DFT results

Within DFT-LDA, trigonal Rb₂CsI₃ (P-3m1, #164) is found to have a ΘD (elastic) of 123.7 K. Within DFT (PBEsol), tetragonal Al₄ScSb₅ (I-4, #82) is found to have a ΘD (elastic) of 212.8 K. Within DFT (PBEsol), tetragonal MgLi₂GeSe₄ (I-4, #82) is found to have a ΘD (elastic) of 214.1 K. Within PET-MAD-S 1.6 (machine-learned potential), cubic GaInKNaF₆ (F-43m, #216) is found to have a ΘD (elastic) of 317.4 K. monoclinic Mg₃AsClI₂ (Pm, #6) was studied in DFT (PBEsol), where its ΘD (elastic) equals 155.2 K. GaAl3P3N (Pmm2) was studied in PET-OMAD-S (machine-learned potential), where its ΘD (elastic) equals 512.7 K. trigonal Li₃FrS₂ (P-3m1, #164) was studied in DFT (PBEsol), where its ΘD (elastic) equals 130.0 K. Within DFT (PBEsol), orthorhombic W₅Ta₃ (Pmm2, #25) is found to have a ΘD (elastic) of 299.2 K. Cd2SnSiP4 (I-4) was studied in DFT (PBEsol), where its ΘD (elastic) equals 323.3 K. monoclinic NaICl₂ (C2/c, #15) was studied in DFT (PBEsol), where its ΘD (elastic) equals 146.5 K. Within PET-MAD-S 1.6 (machine-learned potential), orthorhombic GaInB₂As₄ (Amm2, #38) is found to have a ΘD (elastic) of 385.3 K. Cd4HgSeTe4 (I-4) was studied in DFT (PBEsol), where its ΘD (elastic) equals 158.3 K.